Simulation summary

Task: estimate the PET-OMat-S (machine-learned potential) result for orthorhombic Be₂Cd₂SeTe₃ [Amm2] (remark: without LO-TO splitting).
Answer: highest optical phonon frequency at Γ 453 cm^-1

Q: What does PBEsol give for tetragonal In₂Pd [P4/mmm]?
A: The ΘD (elastic) is 197.5 K.

Task: estimate the HSEsol result for orthorhombic N₃Ti₄ [Cmmm] (-0.75% uniaxial strain along [010]).
Answer: average DOS within approximately ±0.2 eV of the Fermi level 0.379 states/eV per atom, energy difference ΔE with respect to the unstrained lattice 0.680 meV atom⁻¹ and σ (uniaxial, tension positive) -2.535 GPa

Task: estimate the PBEsol result for trigonal CGe₃Si₄ [P3m1].
Answer: enthalpy of formation 0.3 eV atom⁻¹

Q: What does revTPSS give for hexagonal LiPSn [P6₃mc]?
A: The average DOS within approximately ±0.2 eV of the Fermi level is 0.303 states/eV per atom.

Q: What does HSE06 give for hexagonal Fe₃InSn₂ [P6/mmm] (remark: not the ground state; doubtful)?
A: The Voigt–Reuss–Hill shear modulus is 46.77 GPa, the Young's modulus (Voigt–Reuss–Hill average) is 115.5 GPa, the second-order elastic constant C11 is 155.0 GPa, the second-order elastic constant C12 is 49.62 GPa, the second-order elastic constant C13 is 20.01 GPa and the second-order elastic constant C33 is 165.4 GPa.

Task: estimate the r²SCAN result for monoclinic BaFeOS [P2₁/m].
Answer: mean atomic volume 20 Å^3/atom

Q: What does PBEsol give for monoclinic AgLa₂Rh₂ [P2/m] (+1.2% biaxial strain in the (001) plane) (remark: doubtful: it relaxed to a cell whose proportions differ from the given one's by over 8%)?
A: The mean atomic volume is 23 Å^3/atom.

Q: What does N12-SX give for β-tungsten (remark: doubtful)?
A: The average DOS within approximately ±0.2 eV of the Fermi level is 0.168 states/eV per atom.

Q: What does vdW-DF-cx give for tetragonal Au₂CrPd [P4/mmm]?
A: The enthalpy of formation is 0.0 eV atom⁻¹.

Task: estimate the PBE0 result for tetragonal PbSnTe₂ [P4/mmm] (remark: doubtful: it includes the strain energy of another functional's geometry).
Answer: mixing energy relative to PbTe and SnTe in the Fm-3m structure -12.99 meV atom⁻¹

Q: What does HISS give for Hf3Se2 [I4/mmm]?
A: The average DOS within approximately ±0.2 eV of the Fermi level is 0.242 states/eV per atom.